Calculated properties

Task: estimate the r2SCAN+rVV10 result for CsAg2AsSeS3 in P1.
Answer: E_form -0.45 eV atom⁻¹

Q: What does HSE06+D3 give for BaSrCuGaO3Se in P4/nmm?
A: The E_form is -2.17 eV atom⁻¹.

Q: What does r2SCAN give for Nb3MoBS4 in I4/mcm?
A: The E_form is -0.97 eV atom⁻¹.

Task: estimate the r2SCAN result for EuUO4 (europium uranium oxide) in Cmmm.
Answer: E_form -3.45 eV atom⁻¹